Simulation summary

compound; space group; system; theory; remark; result
aluminum nitride (AlN); -; calcium on the aluminum site paired with the hydrogen interstitial, charge 0, atom: Ca with 5 N at 2.19 to 2.94 Å, part of the defect; HSE06 ΔSCF on r2SCAN geometries; such values missed their lab check, which had only other elements; Ca 2p binding energy minus that of calcium substituting for aluminum in charge state -1 1.13 eV
rhombohedral perovskite lanthanum aluminate; -; calcium on the lanthanum site paired with silicon on the aluminum site, charge 0, atom: Ca with 12 O at 2.49 to 2.88 Å, part of the defect; PBEsol ΔSCF on r2SCAN geometries; such values missed their lab check, which had only other elements; Ca 2p binding energy minus that of calcium substituting for lanthanum in charge state -1 0.11 eV
calcium fluoride (CaF2); Fm-3m; yttrium on the calcium site paired with the hydrogen interstitial, charge 0, atom: Ca with 8 F at 2.34 to 2.40 Å, 2.7 Å from the defect; HSE06 ΔSCF on r2SCAN geometries; such values missed their lab check, which had only other elements; Ca 2p core-electron binding energy shift (ΔCEBE) relative to the pristine lattice -0.12 eV